Calculated properties

crystal & system & method & remark & result \\
\hline
Be-doped Si (Fd-3m, 3.9×10²⁰ cm⁻³, 0.781 at.% substitutional Be) & periodic array of neutral dopants, at the undoped r2SCAN lattice, no spin-orbit coupling & TASK on r2SCAN geometries & not checked against measurements & Fermi-surface spectral weight of the unfolded band 61 %; Be-projected weight of the band at E$_{F}$ 6.5 %; contribution of the replaced host atom to the band at the Fermi surface before doping 0.8 % \\
γ-InSe in space group R3m with P on 2% of its Se sites, N(P) = 3.4×10²⁰ cm⁻³ & bulk layered crystal, periodic array of neutral dopants, site beside 3 In (in its layer's lower half, along z), at the undoped r2SCAN+rVV10 lattice, site symmetry 3m, no spin-orbit coupling & TASK on r2SCAN+rVV10 geometries & not checked against measurements; another form is close in energy, and other methods may prefer it & Fermi-surface spectral weight of the unfolded band 70 %; P-projected weight of the band at E$_{F}$ 13 %; contribution of the replaced host atom to the band at the Fermi surface before doping 1.5 % \\
Tl-doped Si$_{3}$Ge (P-4m2, 1.04% of Si sites substituted, 3.8×10²⁰ cm⁻³) & ordered alloy, periodic array of neutral dopants, site beside 2 Si and 2 Ge, at the undoped r2SCAN lattice, site symmetry mm2, no spin-orbit coupling & TASK on r2SCAN geometries & not checked against measurements; another form is close in energy, and other methods may prefer it & Fermi-surface spectral weight of the unfolded band 66 %; Tl-projected weight of the band at E$_{F}$ 8.7 %; contribution of the replaced host atom to the band at the Fermi surface before doping 0.7 % \\